DFT results

- ordered In0.6Al0.4P0.4As0.6 (space group R3m): B3LYP theoretical lowest direct band-gap energy E_dir 1.214 eV, isotropic shear modulus μ (Hill approximation) 36.56 GPa, VRH-averaged elastic modulus E 91.39 GPa, elastic stiffness c11 114.8 GPa, elastic stiffness c12 36.05 GPa, elastic stiffness c13 29.62 GPa
- TiTa4 (space group R-3m), (0001) in-plane biaxial strain of -2.4%: PBEsol+DMFT maximum PM-phase persistent d-shell moment 0.261 Bohr magnetons, maximum instantaneous local moment of a d shell 1.624 Bohr magnetons, m*/m_band 1.072
- ordered Hf0.5Zr0.5Mo2 (space group F-43m): r2SCAN cell volume per atom 18.1 Å^3/atom
- ordered Ba0.5Sr0.5TeO4 (space group R-3): HSE06 cell volume per atom 17.4 Å^3/atom
- LaYBi2 (space group R-3m), (10-10) in-plane biaxial strain of +0.5%: r2SCAN (remark: without LO-TO splitting) highest phonon wavenumber at q = 0 (without LO–TO splitting) 158 cm^-1
- BaSr2CaPd (space group P4/mmm): HSE06 DOS near E_F (about ±0.2 eV) 0.731 states/eV per atom
- WMo2S2Se4 (space group Cm), +2.4% strain along the [010] axis, no transverse cell relaxation: HSE06+D3(BJ) theoretical lowest direct band-gap energy E_dir 1.837 eV
- Sr2SnBi2 (space group Cmc21): PET-OMat-S (machine-learned potential) isotropic shear modulus μ (Hill approximation) 11.82 GPa, VRH-averaged elastic modulus E 30.97 GPa, ν_VRH 0.310, longitudinal sound velocity v_l (polycrystalline) 2.611 km s⁻¹, aggregate shear-wave velocity V_S 1.369 km s⁻¹, Debye temperature derived from elastic moduli 136.2 K